Relaxed structures from a DFT study of a Si vacancy near the interface of ZrO2/SiO2 on Si(001)

They can include metastable forms and reference structures, such as a clean host or a free molecule. Learned potentials proposed many of the starting structures, and made any amorphous part.

A periodic cell (H8O260Si243Zr66, charge -1, net moment 1 μB), relaxed in HSE06:
577
Lattice="10.8885 10.8885 0 -10.8885 10.8885 0 1.0815 -0.3679 38.1182" pbc="T T T"
O -7.894 8.299 0.017
O -2.564 8.12 0.233
O -8.034 13.63 0.173
O 2.85 13.616 0.175
O -2.575 19.006 0.236
Si -1.423 9.274 0.306
Si 4.027 14.739 0.318
Si -6.857 14.751 0.32
Si -1.435 20.161 0.306
Si 2.005 7.061 0.409
Si 1.997 17.958 0.417
Si 1.599 1.743 0.454
Si -3.68 6.981 0.535
Si -6.79 9.414 0.49
Si 4.098 9.396 0.476
Si 1.593 12.616 0.45
Si -3.694 17.869 0.536
Si -3.393 12.693 0.623
Si 7.505 12.693 0.615
Si -1.71 3.584 0.665
Si -1.725 14.473 0.671
Si 0.246 8.155 1.591
Si 0.232 19.046 1.594
Si 2.82 10.947 1.671
Si -8.057 10.981 1.691
Si -5.226 13.686 1.709
Si 5.665 13.671 1.698
Si 3.015 16.349 1.748
Si -2.571 5.4 1.849
Si 3.026 5.472 1.758
Si -5.258 8.196 1.784
Si 5.628 8.198 1.794
Si -2.415 10.909 1.754
Si 8.472 10.909 1.758
Si 0.109 2.776 1.898
Si 0.095 13.65 1.887
Si -2.597 16.287 1.855
Si -9.36 9.548 3.037
Si 4.266 12.27 3.026
Si -1.116 17.693 3.048
Si 1.558 4.182 3.123
Si -1.096 6.81 3.054
Si 1.523 9.539 3.053
Si -3.869 9.582 3.086
Si 7.023 9.578 3.097
Si -6.633 12.329 3.068
Si 1.555 15.038 3.109
Si -1.103 1.299 3.224
Si -3.966 4.114 3.19
Si -6.555 6.799 3.156
Si 4.33 6.815 3.179
Si -1.112 12.185 3.232
Si -3.987 15.014 3.218
Si -7.981 8.193 4.417
Si -2.501 8.175 4.41
Si -5.273 10.936 4.423
Si 5.617 10.916 4.439
Si 2.909 13.606 4.434
Si -2.493 19.069 4.429
Si -2.537 2.718 4.467
Si 2.934 2.836 4.498
Si 0.23 5.515 4.511
Si 2.907 8.203 4.451
Si 0.237 10.835 4.544
Si -10.617 10.86 4.529
Si -2.552 13.604 4.473
Si 0.205 16.375 4.475
Si -5.261 5.461 4.567
Si 5.628 5.496 4.606
Si 1.607 1.407 5.835
Si -1.159 4.106 5.808
Si -3.852 6.833 5.831
Si -1.185 9.508 5.841
Si -6.615 9.553 5.793
Si 4.275 9.552 5.837
Si -3.94 12.283 5.819
Si 6.99 12.256 5.809
Si -1.161 14.977 5.81
Si 4.245 14.953 5.836
Si 1.57 17.726 5.809
Si -1.127 20.399 5.822
Si 1.562 6.89 5.878
Si 7.044 6.855 5.874
Si 1.603 12.215 5.863
Si 4.221 4.237 5.982
Si -2.567 10.9 7.141
Si 8.421 10.925 7.126
Si 0.241 2.787 7.178
Si -2.528 5.44 7.191
Si -5.246 8.191 7.165
Si 0.165 8.188 7.232
Si 5.675 8.237 7.231
Si -7.94 10.924 7.193
Si 0.197 13.597 7.166
Si 5.616 13.586 7.173
Si -5.271 13.664 7.19
Si -2.495 16.342 7.201
Si 2.903 16.343 7.165
Si 0.218 19.047 7.194
Si 2.882 10.805 7.282
Si 2.934 5.727 7.409
Si -1.14 1.398 8.505
Si -6.606 6.8 8.515
Si -9.313 9.535 8.527
Si -3.887 9.547 8.533
Si 7.109 9.583 8.504
Si -1.206 12.242 8.502
Si 4.303 12.205 8.545
Si 6.977 14.948 8.52
Si -3.906 15.008 8.544
Si 1.563 14.971 8.518
Si 1.558 4.198 8.559
Si -1.184 6.793 8.56
Si -6.59 12.293 8.56
Si -1.125 17.686 8.566
Si 1.58 9.339 8.695
Si 4.324 7.198 8.901
Si 0.128 10.811 9.811
Si 2.946 2.823 9.87
Si 5.654 5.508 9.923
Si -7.94 8.177 9.885
Si -2.554 8.166 9.906
Si 8.392 8.169 9.902
Si 5.699 10.84 9.873
Si -5.215 10.922 9.894
Si 11.068 10.879 9.856
Si -2.557 13.603 9.887
Si 2.947 13.617 9.857
Si 8.328 13.577 9.879
Si 0.224 16.308 9.911
Si 5.627 16.314 9.882
Si 0.17 5.476 9.954
Si 4.393 9.135 10.85
Si 1.598 6.996 11.039
Si 1.566 12.156 11.049
Si 1.559 1.401 11.098
Si -1.242 4.079 11.225
Si -3.931 6.798 11.245
Si -6.545 9.537 11.225
Si -1.156 14.919 11.223
Si 1.59 17.695 11.243
Si 4.301 4.151 11.302
Si 7.078 6.763 11.273
Si -1.216 9.528 11.291
Si 9.723 9.532 11.284
Si 7.009 12.201 11.295
Si -3.886 12.255 11.313
Si 4.302 14.957 11.28
Si 2.983 10.667 12.163
Si -7.93 10.984 12.423
Si 0.218 13.459 12.441
Si 0.155 2.663 12.456
Si 2.89 5.605 12.521
Si -2.603 5.43 12.609
Si 0.187 8.116 12.551
Si 5.699 8.118 12.595
Si -2.479 16.297 12.617
Si 2.967 16.379 12.623
Si 0.229 19.052 12.604
Si -5.226 8.173 12.658
Si -2.591 10.839 12.713
Si 8.328 10.828 12.706
Si -5.232 13.636 12.676
Si 5.646 13.559 12.658
Si 1.523 4.087 13.686
Si 1.667 9.526 13.696
Si 1.545 14.885 13.712
Si -9.223 9.609 13.765
Si 4.217 12.025 13.752
Si -1.195 6.797 13.935
Si -1.108 12.173 13.931
Si 9.771 12.198 13.935
Si 4.248 6.881 14.02
Si -6.623 12.215 13.95
Si -3.859 14.987 14.046
Si -1.122 17.679 13.969
Si 6.998 9.443 14.132
Si 6.963 14.96 14.057
Si 4.237 17.799 14.072
Si -3.902 9.469 14.177
Si 2.628 13.306 15.014
Si 2.6 2.55 15.061
Si 0.013 5.168 15.067
Si 0.569 11.013 15.117
Si 0.073 16.024 15.085
Si 0.554 0.196 15.174
Si -2.182 2.94 15.208
Si 3.281 8.73 15.196
Si -7.614 8.777 15.234
Si -5.804 10.406 15.247
Si 5.082 10.36 15.181
Si -2.15 13.825 15.206
Si -5.055 5.747 15.336
Si 5.851 5.743 15.316
Si -2.664 7.822 15.487
Si 8.243 7.818 15.475
O 1.534 1.431 15.594
O 1.539 12.237 15.587
O -1.069 4.061 15.675
O -1.037 14.943 15.687
O -3.841 6.738 15.789
O 7.05 6.754 15.772
H 0.781 5.787 16.171
H 0.873 16.623 16.175
O 3.021 3.339 16.422
O 3.099 14.079 16.379
O 0.335 10.183 16.519
O -2.704 13.066 16.548
H 5.331 10.881 16.556
O 8.188 13.056 16.558
O 0.329 21.165 16.59
O 5.148 5.373 16.743
O 2.514 8.619 16.682
H -5.529 10.825 16.652
O 2.497 19.556 16.71
O 5.108 16.287 16.757
O -2.002 8.076 16.986
O -1.984 18.95 16.977
Si 1.299 9.324 17.514
Si 1.292 20.266 17.552
Si 2.604 14.205 17.918
O 6.505 14.45 17.919
Si 2.584 3.389 17.972
O -0.87 5.915 18.047
Si -3.002 13.6 18.041
Si 7.877 13.604 18.043
O -4.396 14.416 17.963
O -0.802 16.806 18.033
O 1.074 4.005 18.13
O 1.094 14.842 18.064
Si 5.315 15.514 18.146
Si -1.105 7.507 18.219
O 0.342 8.226 18.216
Si -5.56 15.519 18.153
Si -1.084 18.392 18.215
O 0.339 19.155 18.235
O -1.649 3.47 18.534
O -1.642 14.372 18.51
O 3.838 4.19 18.649
O 2.641 12.744 18.58
O -8.246 12.795 18.594
O 3.832 15.028 18.613
Si -0.386 4.502 18.686
O 1.951 10.227 18.694
O -8.923 10.265 18.73
Si -0.35 15.37 18.651
O -3.369 12.393 19.03
O 7.464 12.42 19.041
O 5.937 5.555 19.342
O -4.986 5.54 19.352
Si 2.042 11.608 19.533
Si -8.831 11.654 19.554
O -1.847 7.773 19.671
O -1.843 18.632 19.663
O 0.542 12.103 19.935
O 0.56 1.257 19.962
O 6.65 10.111 20.049
O -4.247 10.113 20.051
O -0.141 15.585 20.237
O -0.18 4.736 20.266
Si -3.356 11.456 20.328
Si 7.531 11.461 20.322
O 9.118 11.15 20.525
O -1.778 11.125 20.571
Si -4.529 5.193 20.866
O -7.951 11.492 20.899
O 2.916 11.46 20.886
Si -4.512 16.084 20.859
Si -0.5 1.03 21.132
Si -0.493 11.902 21.132
O -3.06 15.448 21.145
O -3.078 4.557 21.15
Si -1.69 8.002 21.271
Si -1.676 18.881 21.26
Zr -4.918 8.816 21.359
Zr 5.982 8.813 21.36
O 5.278 15.046 21.523
O -5.601 15.055 21.514
O -4.547 6.663 21.569
O 6.354 6.661 21.568
O -0.526 8.954 21.689
O -3.838 12.13 21.709
O 7.068 12.118 21.718
O -0.513 19.843 21.656
O 3.259 5.772 21.764
O 3.256 16.658 21.766
Zr -1.178 4.472 21.878
Zr -1.15 15.359 21.852
O -0.861 2.414 21.96
O -6.756 8.245 21.98
O 4.141 8.243 21.969
O -0.848 13.295 21.95
O -1.573 6.595 22.124
O -3.045 8.573 22.07
O 7.86 8.565 22.062
O -1.551 17.478 22.119
O 2.857 3.167 22.237
O 2.847 14.05 22.23
Si 3.901 4.38 22.28
O 1.552 7.693 22.257
Si 3.89 15.263 22.281
O 1.545 18.574 22.262
O 0.154 0.286 22.42
O 0.188 11.177 22.416
Si 3.022 7.195 22.474
Si 3.015 18.079 22.48
O -5.501 10.283 22.66
O 5.399 10.276 22.661
Zr -7.754 11.934 22.814
Zr 3.124 11.929 22.797
O 0.386 4.804 23.233
Zr 0.696 9.233 23.216
O 0.392 15.686 23.225
Zr 0.688 20.124 23.208
Zr -3.318 6.641 23.397
O -8.306 9.975 23.364
O 2.596 9.974 23.367
Zr -3.307 17.521 23.388
Zr -4.31 11.76 23.606
Zr 6.577 11.759 23.61
O -6.015 12.828 23.67
O 4.863 12.815 23.663
O 1.601 1.829 23.809
O 1.611 12.714 23.822
O 3.86 4.6 23.934
O -4.427 5.03 23.943
O 3.853 15.481 23.936
O -4.42 15.916 23.942
Zr -0.457 1.555 24.048
O -2.041 4.888 24.021
Zr -0.451 12.442 24.043
O -2.034 15.771 24.014
O 3.348 7.217 24.141
O -5.01 7.622 24.143
O 5.888 7.621 24.136
O -2.473 12.892 24.093
O 8.41 12.899 24.102
O 3.342 18.1 24.145
Zr 1.85 3.84 24.248
Zr -6.454 9.215 24.23
Zr 4.441 9.214 24.233
Zr 1.849 14.724 24.254
Zr -0.471 6.038 24.824
O 0.571 7.846 24.781
O -0.246 10.637 24.848
Zr -0.47 16.925 24.817
O 0.568 18.736 24.778
O -2.175 7.453 24.868
O 10.641 10.637 24.85
O -2.173 18.338 24.862
O -4.66 10.171 24.986
O 6.232 10.171 24.99
Zr 5.035 5.944 25.102
Zr -3.373 14.52 25.139
Zr 7.506 14.523 25.145
Zr 5.027 16.829 25.105
O -7.177 11.208 25.199
O 3.714 11.202 25.211
O 0.116 3.078 25.356
O 0.113 13.962 25.356
O 1.371 16.38 25.548
O 1.373 5.492 25.552
O -4.313 12.587 25.619
O 6.567 12.59 25.619
Zr -6.355 13.091 25.819
Zr 4.526 13.084 25.816
O 2.712 3.03 25.99
O 2.709 13.92 25.999
Zr 2.14 7.319 26.139
O -7.186 8.769 26.136
O 3.709 8.765 26.14
O -5.296 14.912 26.058
O 5.584 14.912 26.061
Zr 2.134 18.209 26.138
O -4.194 6.287 26.456
O 6.697 6.289 26.456
O 3.752 6.033 26.635
O -2.282 9.778 26.629
O 8.605 9.777 26.629
O 3.747 16.924 26.639
O -1.108 6.018 26.704
O -1.105 16.908 26.699
Zr -2.585 7.594 26.881
Zr 8.306 7.592 26.877
Zr -0.363 10.434 26.918
Zr 10.523 10.435 26.918
Zr -4.076 10.669 26.864
Zr 6.811 10.668 26.869
O 1.477 0.795 27.008
O -2.901 3.763 27.044
O 1.288 9.139 27.013
Zr -7.856 10.473 27.037
Zr 3.034 10.469 27.042
O 1.478 11.681 27.012
O -2.897 14.65 27.04
O 1.285 20.029 27.012
O -0.951 1.475 27.175
O -0.949 12.361 27.177
Zr 0.942 2.738 27.261
Zr 0.942 13.624 27.265
O -6.173 11.795 27.465
O 4.714 11.8 27.471
O -4.395 8.855 27.701
O 6.493 8.855 27.703
Zr -4.386 4.927 28.024
Zr -4.383 15.812 28.02
O -0.906 7.956 28.133
O -0.906 18.845 28.132
O 1.896 6.879 28.19
O 1.888 17.766 28.19
O -0.494 3.941 28.329
O -3.624 12.044 28.305
O 7.265 12.044 28.305
O -0.495 14.829 28.329
O 2.256 3.77 28.453
Zr -1.995 13.392 28.548
Zr 8.894 13.393 28.548
O 2.253 14.66 28.458
Zr 3.365 5.479 28.642
O -5.969 14.575 28.606
O 4.916 14.581 28.614
Zr 3.362 16.369 28.645
O -2.856 6.197 28.674
O -2.852 17.083 28.671
Zr -0.923 5.891 28.88
Zr -0.92 16.781 28.877
O -5.682 6.414 28.988
O 5.21 6.409 28.987
O -8.085 9.692 29.023
O 2.803 9.69 29.029
O -0.261 10.347 29.019
O 10.626 10.348 29.02
Zr 0.837 8.531 29.132
Zr 0.836 19.421 29.131
Zr -5.282 12.779 29.356
Zr 5.605 12.782 29.355
O 0.889 1.894 29.537
Zr -5.104 8.348 29.548
Zr 5.784 8.344 29.549
O 0.889 12.782 29.538
O -3.584 14.361 29.564
O 7.304 14.362 29.565
O -5.48 10.514 29.816
O 5.411 10.512 29.815
O -7.161 12.413 30.039
O 3.728 12.414 30.042
O 0.16 6.971 30.261
O 0.158 17.863 30.262
Zr 2.343 2.978 30.365
O -1.648 12.75 30.436
O 9.241 12.752 30.436
Zr 2.342 13.867 30.368
O 2.87 5.118 30.521
O 2.867 16.008 30.525
O -3.501 8.246 30.557
O 7.388 8.24 30.557
Zr -7.279 10.376 30.683
Zr 3.615 10.376 30.685
Zr -0.003 11.384 30.756
Zr 10.886 11.385 30.756
O -1.33 4.642 30.941
O -1.328 15.528 30.943
O 0.922 9.379 31.047
O 0.929 20.269 31.047
O -6.444 8.507 31.076
O 4.448 8.506 31.079
O -5.035 13.395 31.424
O 5.854 13.395 31.425
Zr -2.964 14.149 31.576
Zr 7.924 14.148 31.577
O 1.95 0.884 31.782
O 1.949 11.77 31.78
O 1.073 3.701 31.861
O 1.073 14.588 31.866
Si -3.17 8.436 32.126
Si 7.719 8.434 32.126
O 3.532 3.416 32.226
Si -0.295 4.511 32.163
O 3.532 14.305 32.229
Si -0.295 15.399 32.166
O -3.804 4.948 32.281
Zr 0.281 7.906 32.338
O -3.804 15.837 32.278
Zr 0.283 18.796 32.337
O 2.432 7.232 32.44
O -1.706 7.885 32.378
O 2.432 18.121 32.441
O -1.704 18.773 32.378
O -3.421 9.978 32.518
O 7.467 9.976 32.513
O -1.005 10.994 32.464
O 9.883 10.991 32.461
Zr 2.532 5.203 32.65
Si -6.051 13.505 32.697
Si 4.837 13.503 32.697
Zr 2.533 16.092 32.654
O 0.357 5.844 32.783
O -3.053 12.621 32.817
O 7.835 12.618 32.815
O 0.358 16.734 32.784
O -7.686 9.865 32.878
O 3.201 9.863 32.88
O -4.354 7.608 32.951
O 6.535 7.607 32.952
Si -2.47 11.157 33.125
Si 8.418 11.155 33.121
O -6.636 12.031 33.065
O 4.25 12.028 33.061
O 4.757 5.973 33.164
Zr -6.808 7.986 33.164
Zr 4.079 7.984 33.166
Si -8.145 11.39 33.17
Si 2.74 11.388 33.169
O 4.758 16.862 33.167
O -1.084 3.618 33.295
Si -4.486 5.962 33.302
Si 6.402 5.961 33.3
O -1.084 14.508 33.299
O -5.457 14.206 34.044
O 5.433 14.2 34.044
O 0.295 8.73 34.139
O 0.292 19.619 34.139
O 1.929 0.804 34.497
O 1.923 11.694 34.492
O 2.44 5.243 34.606
O 2.442 16.138 34.611
O -3.68 5.857 34.714
O -2.616 10.984 34.746
O 8.274 10.981 34.742
O -3.681 16.742 34.712
Si -0.881 3.455 34.95
O 3.421 7.642 35.013
Si -0.882 14.345 34.954
O 3.421 18.541 35.011
O 0.638 2.894 35.304
O 0.638 13.785 35.308
O 3.495 2.539 35.533
O -1.243 4.922 35.51
O -1.623 7.473 35.455
O -2.077 13.408 35.462
O 3.495 13.42 35.532
O 8.811 13.408 35.457
O -1.245 15.811 35.515
O -1.625 18.36 35.454
Si 2.449 6.482 35.647
Si -0.134 8.153 35.58
Si -5.77 13.69 35.577
Si 5.119 13.683 35.577
Si 2.451 17.381 35.647
Si -0.138 19.042 35.579
Si 1.968 1.953 35.654
Si -2.393 6.069 35.695
O -4.673 12.475 35.71
O 6.218 12.47 35.712
Si 1.966 12.838 35.652
Si -2.397 16.957 35.696
Si 7.83 12.15 35.767
Si -3.062 12.153 35.771
O 0.944 7.004 35.926
O 0.944 17.897 35.927
O -0.08 9.225 36.824
O -5.449 14.686 36.829
O 5.435 14.678 36.829
O -0.089 20.113 36.825
O 1.888 1.252 37.111
O 2.873 5.918 37.107
O 1.885 12.132 37.105
O 2.883 16.826 37.108
O -3.018 6.008 37.189
O -3.028 16.899 37.188
O -2.738 11.705 37.276
O 8.166 11.699 37.269
H -0.159 3.632 37.446
H -5.073 9.615 37.388
H 5.829 9.607 37.387
H -0.182 14.532 37.453
O 4.1 7.9 38.102
